Formula & Symmetry & System & Method & Remark & Result \\
\hline
V atom dissolved interstitially in amorphous Ni50Ta50 & - & initially placed in the largest voids and relaxed, averaged over sites & RPBE on r2SCAN geometries & not checked against measurements; a learned potential made the glass & insertion energy relative to bulk V 0.65 eV; transition-state solution energy for the easiest hop, relative to bulk vanadium 1.78 eV \\
reaction Rh(MeCp)(chd)* + O* → Rh(MeCp)* + cyclo[CH(O)CHCH2CH2CHCH]* on Rh(211) precovered with 7.9 O per nm² & - & 1.78 nm² cell, chd: 1,3-cyclohexadiene & harmonic transition-state theory on RPBE//rev-vdW-DF2 & the layer rearranges into a higher form than its reference, and a lower one may exist; an adsorbate's ring lies on the surface, and has nearly left its metal; the barrier may be too low, as DFT didn't follow the whole path; an earlier saddle may be higher; may be too fast, as any rise to the separated fragments isn't counted & log10 of the forward rate constant in s⁻¹ at 200 °C, per site at unit coverages 1.0; log10 of the forward rate constant in s⁻¹ at 300 °C, per site at unit coverages 3.0; log10 of the forward rate constant in s⁻¹ at 400 °C, per site at unit coverages 4.5 \\
SiO2/4H-SiC(1-100) interface & - & O vacancy (charge 0; 0.3 Å into the amorphous SiO2 from the interface; nearest its centre are Si at 1.4 Å, Si at 1.5 Å and O at 2.5 Å) in a stack & PBEsol on HSE06 geometries & atoms' shifts narrowly missed their lab check; one small model of the interface & initial-state ΔBE(C 1s) due to the defect (single atom, 2nd highest ΔBE of 3 site types 2.9 Å from defect center) 0.04 eV; initial-state C 1s BE shift due to the defect for the atom with the highest of 3 distinct values 2.9 Å from its center 0.19 eV; defect-induced chemical shift of the oxygen 1s binding energy (initial state, one atom, lower-valued of 2 environments at 3.1 Å from the defect centre) -0.01 eV; initial-state O 1s BE shift due to the defect for the atom with the higher of 2 distinct values 3.1 Å from its center 0.08 eV; defect-induced initial-state O 1s core-level shift for one atom 3.2 Å from the defect center 0.04 eV; defect-induced initial-state Si 2p core-level shift for one atom 3.3 Å from the defect center -0.08 eV \\
CH3OH* → CH3O* + H* on Hf/N-terminated HfN(100) & - & - & optB88-vdW//rev-vdW-DF2 & the same calculation in rev-vdW-DF2 missed its lab check & reaction barrier measured from the adsorbed reactant 0.38 eV; TS energy vs. gas-phase reactant -0.59 eV \\
bixbyite In2O3 & Ia-3 & Au on In's site, on the In site with 6 O neighbours at a mean 2.19 Å, net spin 1 μB at charge +1 and 0 μB at charge 0, in a metastable form at charge +1 & DD-r2SCAN & one charge is never the lowest (negative U); the host also self-traps holes; such barriers missed their lab check, and real ones can be far lower & classical barrier to hole trapping by the defect in charge state 0, from configuration-coordinate curves 0.14 eV; Eb (Marcus), hole capture, q = 0 0.06 eV \\
unbroken Si-O bond near the SiO2-on-Si(001) interface & - & 0.7 Å into the amorphous SiO2 from interface 1, total charge 0, reaction: among the atoms of Si-O + HCl, a step that breaks Cl-H and forms Si-Cl and O-H & r²SCAN & one path at one site in one model; a more direct path may be much lower; not checked against measurements & ETS − EIS 1.67 eV; reverse barrier 0.18 eV \\
the reaction Ti(CH2)(CH3)Cp2* → Ti(CH3)Cp2* + CH2* on N/Ti-terminated TiN(100) & - & - & harmonic transition-state theory on r2SCAN+rVV10//rev-vdW-DF2 & the same calculation in rev-vdW-DF2 missed its lab check on barriers; the barrier may be too low, as DFT didn't follow the whole path & log10 of the rate constant of the forward reaction in s⁻¹ at 200 °C 1.3; log10 of the rate constant of the forward reaction in s⁻¹ at 300 °C 3.5; log10 of the rate constant of the forward reaction in s⁻¹ at 400 °C 5.0; common logarithm of the rate constant of the back reaction in s⁻¹ per site, at 300 °C and unit coverages 4.9 \\
Al1 Pt1 & P213, no. 198 & freestanding NW (wire axis ∥ [100], D = 2.1 nm), periodic Al58Pt58 cell of 116 atoms, current parallel to the wire, at 300 K & PBEsol on rescaled r2SCAN geometries & not checked against measurements; the k-mesh may miscount a channel & Sharvin conductance 8.25 G₀; ballistic conductance per unit cross-sectional area 0.186 ×10¹⁵ S/m²; bulk-normalized ballistic conductance per area 0.891; conductivity ratio σ/σ_bulk assuming equal, constant relaxation times 0.312 \\
NiSi2 & Fm-3m & randomly placed Cl atoms on Si sites, 2.9 per 100 lattice sites, or 4% of the Si sites, atoms at rest, averaged over directions & LDA + Kubo-Greenwood on PBEsol geometries & many defects may have changed form on relaxing & electrical resistivity in the T → 0 limit 59.8 uOhm cm; ρ_res/c (c = defect concentration) 21 μΩ cm per % of sites \\
h-BN & P63/mmc, no. 194 & complex formed by a substitutional silicon impurity at the boron site and a vacant boron site, at the measured lattice, charge -1, spin 1/2, about C1 symmetry, nucleus: Si with 4 N at 1.64 to 1.92 Å, part of the defect, 4.01 Å from the atom with the most spin & r2SCAN on HSE06 geometries & - & Voronoi spin population of the atom 0.002 electrons \\
reaction Al(dmap)(CH3)* → Al(CH3)* + dmap* on Al/Cu-terminated θ-CuAl2(101) & - & dmap: 1-dimethylamino-2-propoxide & harmonic transition-state theory on optB88-vdW//rev-vdW-DF2 & the same calculation in rev-vdW-DF2 missed its lab check on barriers & log10 of the rate constant of the forward reaction in s⁻¹ at 200 °C -1.1; log10 of the rate constant of the forward reaction in s⁻¹ at 300 °C 1.5; log10 of the rate constant of the forward reaction in s⁻¹ at 400 °C 3.3; common logarithm of the rate constant of the back reaction in s⁻¹ per site, at 300 °C and unit coverages 5.1 \\
β-Si3N4(0001) with 6.0 NH2 and 6.0 NH per nm² & - & band of the antisymmetric deformation of CH3 bonded to O (mixed with the antisymmetric deformation of CH3 bonded to C; 2 modes per cell) at the reacting site after the step N-H* + Hf(MeCp)2Me(OMe) → N-Hf(MeCp)2(OMe)* + CH4, 1.5 nm² cell & GGA-PBEsol & not checked against measurements; the product may have lower forms; rough, from few k-points & in-plane IR intensity per cell (x + y) 16 km/mol \\
monoclinic HfO2 & P21/c & Al on Hf's site next to interstitial Li, charge 0, atom: Al with 5 O at 1.82 to 2.01 Å and 1 Li at 2.37 Å, part of the defect & r2SCAN ΔSCF & such values missed their lab check, which had only other elements & ΔEB(Al 2p) relative to Al_Hf (q = -1) 0.07 eV; initial-state Al 2p binding-energy shift with respect to the Al_Hf defect with charge -1 0.10 eV; final-state screening term in ΔEB(Al 2p) relative to Al_Hf(q = -1) -0.03 eV \\
Co on the Al site at the coincidence interface between IrAl(110) and O-terminated α-quartz SiO2(0001) & - & A = 1.27 nm² per solute, coincidence lattice of 10:6 surface meshes, azimuthal rotation 0°, SiO2 strained by 1.4% and -0.6% & GGA-PBEsol & the same calculation in r2SCAN missed its lab check; an idealized interface, with no sites tried inside the SiO2; the partner has distorted; the conductor would break within itself first; the fracture surfaces are metastable; the bare oxygen-rich face may have a lower form & ΔW_sep per solute atom (Rice-Wang), solute on the IrAl fracture surface, negative for embrittlement -0.39 eV \\
reaction Si2H6* → 2 SiH3* on Si-terminated CoSi2(111) precovered with 0.7 iPr-dad per nm² & - & 1.49 nm² cell, iPr-dad: 1,4-diisopropyl-1,4-diazabutadiene & RPBE//rev-vdW-DF2 & - & reverse activation barrier from the separately adsorbed products 2.32 eV; TS energy vs. gas-phase reactant 1.22 eV \\
beta-Ga2O3 & C2/m & vanadium (V, which isn't a vacancy) on Ga's site, charge 0, spin 1, on the Ga site with 6 O at a mean 2.00 Å, about Cs symmetry, nucleus: V with 6 O at 1.95 to 2.09 Å, part of the defect and with the most spin & HSE & - & Voronoi spin population of the atom 1.859 electrons; PAW-sphere s spin population of the atom 0.011 electrons; integrated p spin density inside the atomic PAW sphere 0.014 electrons; atomic d spin population ρd (PAW sphere) 1.830 electrons \\
nucleophilic cleavage of the Ge–O bond in Ge(OH)3-OH by aqueous F⁻ & - & plus 3 explicit H2O, etchant conc. 1 M, proceeding associatively & ωB97M-V/C-PCM//B3LYP-D4 & this method missed its lab check & G(TS1) − G(separated reactants) for Ge–F formation at 25 °C 13.3 kJ mol⁻¹; Gibbs free energy of the intermediate (adduct) relative to the separated reactants at 25 °C -4.9 kJ mol⁻¹; free energy at 25 °C of the transition state TS2 for Ge–O cleavage with 2-fold H transfer relative to the reactants at infinite separation 53.1 kJ mol⁻¹; Gibbs free energy of the product complex relative to the separated reactants at 25 °C 31.2 kJ mol⁻¹ \\
a Ge dangling bond (backed by two Si and one Ge) near the interface of SiO2 on relaxed Si0.5Ge0.5(001) & - & 0.5 Å into the Si0.5Ge0.5 from interface 2, total charge -1, reaction: Ge-H → H in one of that atom's back bonds & r²SCAN & one path at one site in one model; the products have a lower arrangement; the same calculation in HSE06 missed its lab check & energy of the final state relative to the neutral passivated site alone and an electron at the conduction edge of Si0.5Ge0.5 1.55 eV \\
Si dangling bond with two Si and one O back bonds near the Si(001)/HfO2 interface & - & 0.4 Å into the Si from interface 1, the upper (001) face of Si against HfO2, total charge 0, reaction: Si-H + H2O → Si-OH + H2 & r²SCAN & one path at one site in one model; the reactants have a lower arrangement; the start differs between HSE06 and r2SCAN; not checked against measurements & energy of the initial state with respect to a lone neutral passivated site and a free H2O molecule 0.34 eV \\
diamond-cubic Ge & Fd-3m & Au on Ge's site, at the measured lattice, charge 0, spin 1/2, about Cs symmetry, nucleus: Au with 4 Ge at 2.42 to 2.48 Å, part of the defect, 2.48 Å from the atom with the most spin & PBEsol on HSE06 geometries & transition-metal guests' couplings missed their lab check; sensitive to the k-mesh; rough, as it's sensitive to the k-mesh; the orbital term is left out, and may be large & A_iso(¹⁹⁷Au) -8.62 MHz; b(¹⁹⁷Au) (A∥ = A_iso + 2b) 9.62 MHz \\
clean Ni(111) & - & ordered monolayer of the phosphonic acid C11H25O4P (R-PO(OH)2 → RPO3H* + ½ H2, R = 11-hydroxyundecyl), Γ = 4.81 molecules nm⁻², 1/cell & rev-vdW-DF2 & - & n(gauche) for the tail bonds 0 per cell; average number of bonds between adsorbate and surface, Nb 2 per molecule; average adsorbate–substrate bond length d(O–Ni) 1.97 Å \\
Al1 Ni3 & Pm-3m, no. 221 & randomly distributed substitutional Ni on Al sites, Mott two-current model, 5.8 in every 100 lattice sites, equivalent to 23% of Al sites, spins initialized ferromagnetically, lattice vibrations neglected, direction-averaged & PBEsol + Kubo-Greenwood & the extrapolation to zero broadening is over 20% unsure; spin mixing could raise it; spin-orbit coupling, which is left out, would probably raise it; functionals differ widely on it; any ferromagnetism of this host is weak, and may not be real & electrical resistivity in the T → 0 limit 39.6 uOhm cm; ρ_res/c (c = defect concentration) 6.9 μΩ cm per % of sites \\
reaction Al(C2H5)(Cp)* → Al(Cp)* + C2H5* on Al-terminated NiAl(100) & - & - & RPBE//rev-vdW-DF2 & this method puts whole depositions too far uphill; an adsorbate's ring lies on the surface, and has nearly left its metal & energy change of the surface reaction, each species adsorbed on its own -0.26 eV \\
clean (001) face of TiSi2 in the C54 structure & - & W atom (bonded to 5 Cl, and to 2 Si and 2 Ti of the surface) of intact adsorbed WCl5, surface concentration Γ = 0.64 nm⁻² & PBEsol ΔSCF on r2SCAN+rVV10 geometries & not checked against measurements; the thin slab distorts; the surface is metastable, as it has a lower form; at best metastable, as a reacted form is lower; about the mean of a spin-split line; less sure for a transition metal in a compound & work-function-corrected W 4f7/2 binding energy shift vs. W with 6 bonded F neighbours in WF6 vapour (Φ of the adsorbate-free surface added) -9.64 eV \\
amorphous Ga-Zn oxide (Ga:Zn = 1:5) & - & Zn atom (bonded to 4 O; 3.04 Å from the defect) at interstitial H (charge -1; as a hydroxyl; nearest metals Ga at 2.4 Å, Zn at 2.4 Å, Zn at 2.8 Å, Zn at 3.0 Å and Zn at 3.1 Å) & r²SCAN & such values missed their lab check; a learned potential made the glass; metals trap two of the electrons, and in HSE06 such forms are almost never as stable as charge +1; includes a lasting rearrangement of the glass & ⁶⁷Zn NMR quadrupolar coupling parameter C_Q 20.4 MHz; EFG asymmetry parameter η 0.33 \\
ZrO2 in the tetragonal P42/nmc phase with 6.25% yttrium and 3.12% tungsten substitution on the cation sublattice & - & stress-free, Zr29Y2WO64 SQS supercell, one configuration & r2SCAN+rVV10 & - & average Z*_Born(Y) 4.02 e; average Z*_Born(Zr) 5.45 e; average Z*_Born(W) 6.17 e; average Z*_Born(O) -2.69 e \\
Ge-Ge oxidation step for SiGe in aqueous H2O2 (cluster model: Ge(GeH3)(SiH3)(OH)-GeH3) & - & etchant conc. 1 M, single-step oxidation, 3 added explicit H₂O & ωB97M-V/C-PCM//B3LYP-D4 & this method missed its lab check & ΔG of the reactant complex vs. separated reactants (25 °C) 27.6 kJ mol⁻¹; transition-state Gibbs free energy relative to separated reactants, formation of 2 Ge-O bonds with Ge-Ge and O-O cleavage at 25 °C 153.5 kJ mol⁻¹; Gibbs free energy of the product complex relative to the separated reactants at 25 °C -338.0 kJ mol⁻¹ \\
MeOH adsorbed on GaN(10-10), with one F on each top Ga and one H on each top N & - & not dissociated, surface concentration 1.01E14 cm-2 & rev-vdW-DF2//r2SCAN+rVV10 & not checked against measurements & binding energy to the surface (negative if bound) -0.74 eV \\
single Ni interstitial in densified amorphous SiO2 & - & average of the lowest-energy sites of the cells & r2SCAN+rVV10 on r2SCAN geometries & not checked against measurements; the glass is a bond-switching model; charge or spin leaves the guest in some cells; an electronic state is unsure; inside a band & charge-state transition level (3+/2+) referenced to the VBM -1.17 eV \\
clean Mo(110) & - & Cl atom (bonded to Al, and to 2 Mo of the surface) of intact adsorbed AlMeCl2, surface concentration Γ = 0.89 nm⁻² & RPBE ΔSCF on r2SCAN+rVV10 geometries & not checked against measurements; at best metastable, as a reacted form is lower & core-level Cl 2p3/2 binding-energy shift (relative to Cl bonded to Al in gaseous AlMeCl2, after adding the adsorbate-free surface's work function) -2.03 eV \\
polar orthorhombic (Pca21) ZrO2 with uncompensated vacancies on 3.12% of the O sites & - & clamped to the polar phase's (111) plane at -2% biaxial strain, in its own lowest orientation, Zr32O62 cell & GGA-PBEsol & not checked against measurements & ΔE vs. polar Pca21 film 0.0 meV per formula unit \\
alpha-Al2O3 & - & complex formed by a substitutional carbon impurity at the aluminum site and a vacant aluminum site, charge +2, spin 2, about C1 symmetry, nucleus: Al with 6 O at 1.83 to 2.01 Å, 1.86 Å from the atom with the most spin & HSE & the ground state is unsure & ²⁷Al nuclear quadrupole coupling constant (NQCC) -2.84 MHz; EFG asymmetry parameter η 0.69; Voronoi spin population of the atom -0.008 electrons; PAW-sphere s spin population of the atom -0.003 electrons; integrated p spin density inside the atomic PAW sphere -0.005 electrons; atomic d spin population ρd (PAW sphere) -0.001 electrons \\